Calculated properties

Task: estimate the mBJ result for a neutral antimony monovacancy (V_Sb) in Al2AsSb [P3m1] (36-site supercell) (remark: doubtful).
Answer: total spin magnetic moment of the cell 0.327 μB and max. atomic spin moment ms 0.016 μB

Q: What does TPSS give for a neutral Si vacancy (site 2 of 2) in HfSi5N8 [I-4] (28-atom cell) (remark: doubtful: the cell, or its vacuum, may be too small for this result)?
A: The total spin magnetic moment of the cell is 2 μB and the max. atomic spin moment ms is 0.463 μB.

Q: What does r2SCAN give for a neutral interstitial hydrogen atom (H_i) in PbGeC2 [P-4m2] (32-site supercell)?
A: The total spin magnetic moment of the cell is 0.926 μB and the max. atomic spin moment ms is 0.232 μB.

Q: What does HSE06 give for a neutral copper antisite on the silicon site (Cu_Si) in AlCuSiSe4 [I-4] (35-site supercell) (remark: doubtful)?
A: The total spin magnetic moment of the cell is 3 μB.

Task: estimate the r2SCAN+D3(BJ) result for cadmium-site copper (Cu_Cd) in cadmium chloride [P-4m2] (1-in-8 replacement).
Answer: total spin magnetic moment of the cell 1 μB and max. atomic spin moment ms 0.592 μB

Q: What does PBEsol give for a neutral antimony monovacancy (V_Sb) in cadmium pyroantimonate [Fd-3m] (44-site supercell)?
A: The total spin magnetic moment of the cell is 5.001 μB and the max. atomic spin moment ms is 0.730 μB.

Task: estimate the r2SCAN result for C substituting for N (next to 3 In and 3 Sc) in YScIn2N4 [R-3m] (1 in 16).
Answer: total spin magnetic moment of the cell 1 μB and max. atomic spin moment ms 0.270 μB

Task: estimate the vdW-DF2 result for aluminum-site lead (Pb_Al) in AlInCdO4 [R3m] (1-in-4 replacement) (remark: doubtful).
Answer: total spin magnetic moment of the cell 0.112 μB and max. atomic spin moment ms 0.024 μB